Calculated properties

| Crystal | Symmetry | Theory | Remark | Result |
|---|---|---|---|---|
| rutile lead dioxide | - | r2SCAN with spin–orbit coupling | The undoped crystal's own electrons and holes change the coefficient by 10 μV/K or more up to 10²⁰ per cm³ at 300 K, up to 10²¹ at 600 K and up to 10²¹ at 900 K, and the second set's often at heavier doping and lower temperature too. Those values, of which some even have their sign reversed, hang on the overlap, and on giving electrons and holes the same relaxation time. r2SCAN can close a real gap | undoped conductivity over relaxation time (300 K) 9.4 ×10¹⁸ per Ω m s; undoped conductivity over relaxation time (600 K) 16 ×10¹⁸ per Ω m s; undoped conductivity over relaxation time (900 K) 21 ×10¹⁸ per Ω m s |
| C₁₁H₉CuIN₃O | P-1 | r2SCAN with spin–orbit coupling | The undoped crystal's own electrons and holes change the coefficient by 10 μV/K or more up to 10¹⁹ per cm³ at 900 K, and the second set's often at heavier doping and lower temperature too. Those values, of which some even have their sign reversed, hang on the gap, and on giving electrons and holes the same relaxation time. r2SCAN usually makes a gap too narrow. HSE06 gives these bands a gap of 2.62 eV; The holes are so heavy that they may hop rather than move in bands, which the calculation assumes | undoped conductivity over relaxation time (best conducting, 900 K) 0.0023 ×10¹⁸ per Ω m s; undoped conductivity over relaxation time (second, 900 K) 0.00076 ×10¹⁸ per Ω m s; undoped conductivity over relaxation time (third, 900 K) 0.00019 ×10¹⁸ per Ω m s |
| NbP (niobium phosphide) | I4₁md | HSE06 with spin–orbit coupling | - | undoped conductivity over relaxation time (300 K) 24 ×10¹⁸ per Ω m s; undoped conductivity over relaxation time (600 K) 37 ×10¹⁸ per Ω m s; undoped conductivity over relaxation time (900 K) 52 ×10¹⁸ per Ω m s |
| wurtzite cadmium telluride | P6₃mc | r2SCAN with spin–orbit coupling | The undoped crystal's own electrons and holes change the coefficient by 10 μV/K or more up to 10¹⁸ per cm³ at 900 K, and the second set's often at heavier doping and lower temperature too. Those values hang on the gap, and on giving electrons and holes the same relaxation time. r2SCAN usually makes a gap too narrow. HSE06 gives these bands a gap of 1.32 eV | undoped conductivity over relaxation time (a, 600 K) 0.00017 ×10¹⁸ per Ω m s; undoped conductivity over relaxation time (a, 900 K) 0.0081 ×10¹⁸ per Ω m s; undoped conductivity over relaxation time (c, 600 K) 0.00019 ×10¹⁸ per Ω m s; undoped conductivity over relaxation time (c, 900 K) 0.0091 ×10¹⁸ per Ω m s |
| ZnLaSbO | P4/nmm | HSE06 with spin–orbit coupling | - | undoped conductivity over relaxation time (a, 300 K) 0.0016 ×10¹⁸ per Ω m s; undoped conductivity over relaxation time (a, 600 K) 0.16 ×10¹⁸ per Ω m s; undoped conductivity over relaxation time (a, 900 K) 0.99 ×10¹⁸ per Ω m s; undoped conductivity over relaxation time (c, 300 K) 0.00014 ×10¹⁸ per Ω m s; undoped conductivity over relaxation time (c, 600 K) 0.012 ×10¹⁸ per Ω m s; undoped conductivity over relaxation time (c, 900 K) 0.058 ×10¹⁸ per Ω m s |
| ordered Ge₀.₁₈₇₅Si₀.₈₁₂₅ | P1 | HSE06 with spin–orbit coupling | - | undoped conductivity over relaxation time (600 K) 0.00036 ×10¹⁸ per Ω m s; undoped conductivity over relaxation time (900 K) 0.021 ×10¹⁸ per Ω m s |
| ordered Sr₃Sb₀.₅P₁.₅ | P2₁/m | HSE06 with spin–orbit coupling | - | undoped conductivity over relaxation time (900 K) 0.0027 ×10¹⁸ per Ω m s |
| Cu2CrS4 | I-42m | r2SCAN with spin–orbit coupling | The undoped crystal's own electrons and holes change the coefficient by 10 μV/K or more up to 10¹⁹ per cm³ at 600 K and up to 10²⁰ at 900 K, and the second set's often at heavier doping and lower temperature too. Those values hang on the gap, and on giving electrons and holes the same relaxation time. r2SCAN usually makes a gap too narrow. HSE06 gives these bands a gap of 1.15 eV | undoped conductivity over relaxation time (a, 300 K) 0.0029 ×10¹⁸ per Ω m s; undoped conductivity over relaxation time (a, 600 K) 0.36 ×10¹⁸ per Ω m s; undoped conductivity over relaxation time (a, 900 K) 2.3 ×10¹⁸ per Ω m s; undoped conductivity over relaxation time (c, 300 K) 0.00064 ×10¹⁸ per Ω m s; undoped conductivity over relaxation time (c, 600 K) 0.062 ×10¹⁸ per Ω m s; undoped conductivity over relaxation time (c, 900 K) 0.41 ×10¹⁸ per Ω m s |
| ordered InSe₀.₅S₀.₅ | P3m1 | r2SCAN with spin–orbit coupling | The undoped crystal's own electrons and holes change the coefficient by 10 μV/K or more up to 10¹⁸ per cm³ at 900 K, and the second set's often at heavier doping and lower temperature too. Those values hang on the gap, and on giving electrons and holes the same relaxation time. r2SCAN usually makes a gap too narrow. HSE06 gives these bands a gap of 1.04 eV | undoped conductivity over relaxation time (a, 600 K) 0.0020 ×10¹⁸ per Ω m s; undoped conductivity over relaxation time (a, 900 K) 0.049 ×10¹⁸ per Ω m s; undoped conductivity over relaxation time (c, 600 K) 0.0018 ×10¹⁸ per Ω m s; undoped conductivity over relaxation time (c, 900 K) 0.041 ×10¹⁸ per Ω m s |
| HgAg₂SiSe₂S₂ | C2 | r2SCAN with spin–orbit coupling | The undoped crystal's own electrons and holes change the coefficient by 10 μV/K or more up to 10¹⁸ per cm³ at 600 K and up to 10¹⁹ at 900 K, and the second set's often at heavier doping and lower temperature too. Those values, of which some even have their sign reversed, hang on the gap, and on giving electrons and holes the same relaxation time. r2SCAN usually makes a gap too narrow. HSE06 gives these bands a gap of 1.25 eV | undoped conductivity over relaxation time (best conducting, 600 K) 0.014 ×10¹⁸ per Ω m s; undoped conductivity over relaxation time (best conducting, 900 K) 0.19 ×10¹⁸ per Ω m s; undoped conductivity over relaxation time (second, 600 K) 0.013 ×10¹⁸ per Ω m s; undoped conductivity over relaxation time (second, 900 K) 0.19 ×10¹⁸ per Ω m s; undoped conductivity over relaxation time (third, 600 K) 0.0080 ×10¹⁸ per Ω m s; undoped conductivity over relaxation time (third, 900 K) 0.11 ×10¹⁸ per Ω m s |
| Pd₃P₂S₈ (palladium thiophosphate) | P-3m1 | r2SCAN with spin–orbit coupling | - | undoped conductivity over relaxation time (900 K) 0.00036 ×10¹⁸ per Ω m s |
| Ga₂CuAgTe₂Se₂ | C2 | HSE06 with spin–orbit coupling | - | undoped conductivity over relaxation time (600 K) 8.3e-05 ×10¹⁸ per Ω m s; undoped conductivity over relaxation time (900 K) 0.0052 ×10¹⁸ per Ω m s |
| ordered CdSnAs₀.₅P₁.₅ | C2 | r2SCAN with spin–orbit coupling | The undoped crystal's own electrons and holes change the coefficient by 10 μV/K or more up to 10¹⁸ per cm³ at 900 K, and the second set's often at heavier doping and lower temperature too. Those values hang on the gap, and on giving electrons and holes the same relaxation time. r2SCAN usually makes a gap too narrow. HSE06 gives these bands a gap of 0.99 eV | undoped conductivity over relaxation time (600 K) 0.0078 ×10¹⁸ per Ω m s; undoped conductivity over relaxation time (900 K) 0.11 ×10¹⁸ per Ω m s |
| SnIn₂MgAs₄ | I-42m | HSE06 with spin–orbit coupling | - | undoped conductivity over relaxation time (600 K) 0.00084 ×10¹⁸ per Ω m s; undoped conductivity over relaxation time (900 K) 0.025 ×10¹⁸ per Ω m s |
| Be₂Cu | Fd-3m | r2SCAN with spin–orbit coupling | The undoped crystal's own electrons and holes change the coefficient by 10 μV/K or more up to 10²¹ per cm³ at 300 K, up to 10²¹ at 600 K and up to 10²¹ at 900 K, and the second set's often at heavier doping and lower temperature too. Those values, of which some even have their sign reversed, hang on the overlap, and on giving electrons and holes the same relaxation time. r2SCAN can close a real gap | undoped conductivity over relaxation time (300 K) 710 ×10¹⁸ per Ω m s; undoped conductivity over relaxation time (600 K) 710 ×10¹⁸ per Ω m s; undoped conductivity over relaxation time (900 K) 710 ×10¹⁸ per Ω m s |
| Ag2HgSiSe3S | Cm | HSE06 with spin–orbit coupling | - | undoped conductivity over relaxation time (600 K) 3.3e-05 ×10¹⁸ per Ω m s; undoped conductivity over relaxation time (900 K) 0.0034 ×10¹⁸ per Ω m s |